{"compound": "Pt9AuHg2P2", "space_group": "Cmmm", "system": "middle pair", "method": "PET-OMat-S (machine-learned potential)", "pair binding energy (negative = bound) [eV]": 0.048}
{"compound": "As15Te", "space_group": "Cm", "system": "dopants far apart", "method": "DFT (PBEsol)", "pair binding energy (negative = bound) [eV]": -0.150}
{"compound": "In3Al6CN8", "space_group": "P1", "system": "middle pair", "method": "DFT (PBEsol)", "remark": "doubtful: the reference from which the result counts may be unsound", "pair binding energy (negative = bound) [eV]": -0.426}
{"compound": "GeSn3PO7", "space_group": "Pmm2", "system": "far pair", "method": "DFT-LDA", "remark": "doubtful: it includes the strain energy of another functional's geometry", "pair binding energy (negative = bound) [eV]": 0.579}
{"compound": "Y7TiN8", "space_group": "Cm", "system": "far pair", "method": "CHGNet 0.3.0 (machine-learned potential)", "pair binding energy (negative = bound) [eV]": -0.029}
{"compound": "Hf3Zr4ON6", "space_group": "P1", "system": "far pair", "method": "PET-OMat-S (machine-learned potential)", "pair binding energy (negative = bound) [eV]": 0.295}
{"compound": "Ge4CoSi11", "space_group": "Cm", "system": "dopants close together", "method": "DFT (PBEsol)", "remark": "doubtful: the reference from which the result counts may be unsound", "pair binding energy (negative = bound) [eV]": -0.152}
{"compound": "InGa7Sb8", "space_group": "Cm", "system": "dopants close together", "method": "DFT (PBE)", "pair binding energy (negative = bound) [eV]": -0.023}
{"compound": "Zn7InS8", "space_group": "Cm", "system": "dopants close together", "method": "DFT (PBE)", "remark": "doubtful: it includes the strain energy of another functional's geometry", "pair binding energy (negative = bound) [eV]": -0.282}
{"compound": "CdIn6As4Sb3", "space_group": "P1", "system": "dopants close together", "method": "r²SCAN+SOC", "remark": "doubtful: it includes the strain energy of another functional's geometry", "pair binding energy (negative = bound) [eV]": 0.187}
{"compound": "Zn9Te8Cl", "space_group": "Cm", "system": "dopants close together", "method": "DFT (PBE)", "remark": "doubtful: it includes the strain energy of another functional's geometry", "pair binding energy (negative = bound) [eV]": -1.586}
{"compound": "Y4Sc2In2SN7", "space_group": "Cm", "system": "dopants close together", "method": "DFT (PBEsol)", "remark": "doubtful", "pair binding energy (negative = bound) [eV]": -0.566}
{"compound": "Si6BiGe5", "space_group": "P1", "system": "far pair", "method": "DFT (PBE)", "remark": "doubtful: it includes the strain energy of another functional's geometry", "pair binding energy (negative = bound) [eV]": -0.256}
{"compound": "Pd5AuAl9", "space_group": "P31m", "system": "far pair", "method": "EAM (force field)", "pair binding energy (negative = bound) [eV]": -0.008}
{"compound": "Sn9Se16Cl2", "space_group": "C2/m", "system": "middle dopant–dopant configuration", "method": "r²SCAN+D3(BJ)", "remark": "doubtful", "pair binding energy (negative = bound) [eV]": 0.098}
{"compound": "Al8GeP7", "space_group": "P-4m2", "system": "dopants far apart", "method": "DFT (PBE)", "remark": "doubtful", "pair binding energy (negative = bound) [eV]": -0.213}
{"compound": "ZrSn3AsTe7", "space_group": "R-3m", "system": "middle dopant–dopant configuration", "method": "PET-OMat-S (machine-learned potential)", "pair binding energy (negative = bound) [eV]": -0.043}
{"compound": "CoRu7Ge4Si4", "space_group": "P1", "system": "dopants far apart", "method": "DFT (PBE)", "remark": "doubtful: the reference from which the result counts may be unsound", "pair binding energy (negative = bound) [eV]": -0.044}
{"compound": "Mg3Ni18Pt2B6", "space_group": "Fmm2", "system": "middle dopant–dopant configuration", "method": "DFT (PBEsol)", "pair binding energy (negative = bound) [eV]": -0.071}
{"compound": "Mg9Te8S", "space_group": "R3m", "system": "far pair", "method": "PET-MAD-S 1.6 (machine-learned potential)", "pair binding energy (negative = bound) [eV]": -0.100}
{"compound": "Ga3Al9O16N2", "space_group": "P1", "system": "far pair", "method": "DFT-LDA", "remark": "doubtful: it includes the strain energy of another functional's geometry", "pair binding energy (negative = bound) [eV]": 0.033}
{"compound": "Cd9TeSe8", "space_group": "Cm", "system": "dopants close together", "method": "DFT (PBE)", "pair binding energy (negative = bound) [eV]": 0.004}
{"compound": "In7SnSb6As2", "space_group": "Cm", "system": "far pair", "method": "optB88-vdW", "remark": "doubtful: it includes the strain energy of another functional's geometry", "pair binding energy (negative = bound) [eV]": 0.411}
{"compound": "In2Sc2Cd2O7N", "space_group": "Cm", "system": "dopants close together", "method": "DFT (r2SCAN)", "remark": "doubtful: it includes the strain energy of another functional's geometry", "pair binding energy (negative = bound) [eV]": -1.358}